Calculated properties

At the r2SCAN+rVV10 level, rock-salt CaSe in Fm-3m shows an atomic volume of 25.8 Å^3/atom. At the r2SCAN level, YCuTe2 in Pnma shows an atomic volume of 28.4 Å^3/atom. According to r2SCAN+rVV10, ThCoSi in I41md, no. 109 has an atomic volume of 19.1 Å^3/atom. At the r2SCAN+rVV10 level, Zr2Bi in I4/mmm, no. 139 shows an atomic volume of 23.3 Å^3/atom. At the r2SCAN level, thiospinel CuZr2S4 shows an atomic volume of 20.1 Å^3/atom. According to r2SCAN+rVV10, Hf3Rh4Hg2 in I4/mmm, no. 139 has an atomic volume of 17.6 Å^3/atom. At the r2SCAN+rVV10 level, LiZn2AlTe4 in Pnma, no. 62 shows an atomic volume of 29.1 Å^3/atom. At the r2SCAN level, LaPt2Al2 in I4/mmm, no. 139 shows an atomic volume of 19.7 Å^3/atom. At the r2SCAN level, TiV2Ru5Ge2 in P4/nmm, no. 129 shows an atomic volume of 13.5 Å^3/atom. At the r2SCAN level, Ba3TiO5 in P63mc, no. 186 shows an atomic volume of 19.8 Å^3/atom. According to r2SCAN+rVV10, LiPt2Al in Fm-3m has an atomic volume of 13.1 Å^3/atom. At the r2SCAN level, Ra3La4O9 in R3, no. 146 shows an atomic volume of 20.3 Å^3/atom. According to LDA, OsIr2B2 in I4/mmm, no. 139 has an atomic volume of 10.9 Å^3/atom. At the r2SCAN+rVV10 level, Ba2SiSe4 in P21/m, no. 11 shows an atomic volume of 30.0 Å^3/atom. According to r2SCAN, GdCo2Ni2B in Cmm2, no. 35 has an atomic volume of 12.3 Å^3/atom. At the optB86b-vdW level, gallium antimonate in Cmmm, no. 65 shows an atomic volume of 11.1 Å^3/atom.